According to r²SCAN+SOC, hafnium-site bismuth (next to 3 N) in Hf₃Zr₃CN₃ (Cm) (1 in 9) has a density of states within about 0.4 eV of the Fermi level of 0.390 states/eV per atom.
At the r2SCAN level, copper-site indium in Pt₇Cu (Fm3̄m) (1 in 4) shows a density of states within about 0.4 eV of the Fermi level of 1.051 states/eV per atom.
At the PBEsol level, Al substituting for Si in CaRuPtSi2 (I-4m2) (1 in 10) shows a density of states within about 0.4 eV of the Fermi level of 0.370 states/eV per atom.
At the HSE06 level, zirconium-site titanium in ZrAu₂Al (Fm3̄m) (1 in 8) shows a density of states within about 0.4 eV of the Fermi level of 0.277 states/eV per atom.
At the rVV10 level, sulfur-site phosphorus (site 3 of 3) in Ta₄MoS₃Se₇ (Cm) (1 in 9) shows a density of states within about 0.4 eV of the Fermi level of 0.565 states/eV per atom.
According to HISS, Mo12PtSi3 (Pmmm) has a density of states within about 0.4 eV of the Fermi level of 0.382 states/eV per atom.
According to BEEF-vdW, Ni substituting for Cu in V2CuAl (P4/mmm) (1 in 8) has a density of states within about 0.4 eV of the Fermi level of 0.918 states/eV per atom.
At the N12 level, Y₄PdAg₂Ga (R3̄m) shows a density of states within about 0.4 eV of the Fermi level of 0.703 states/eV per atom.
At the r2SCAN level, CrIr₂Rh (Amm2) shows a density of states within about 0.4 eV of the Fermi level of 0.899 states/eV per atom, a spin polarisation near the Fermi level of 30.03 % and a largest spin moment on one atom of 2.381 μB.
According to HSE06, Ga substituting for Pd in PdTe2 (P-3m1) (1 in 9) has a density of states within about 0.4 eV of the Fermi level of 0.362 states/eV per atom.
At the AM05 level, VRh₃ (Pm3̄m) shows a density of states within about 0.4 eV of the Fermi level of 0.760 states/eV per atom.
At the r2SCAN level, a neutral Ta-on-Nb antisite (6-fold site) in TaNbN2 (P321) (36-atom cell) shows a density of states within about 0.4 eV of the Fermi level of 0.113 states/eV per atom.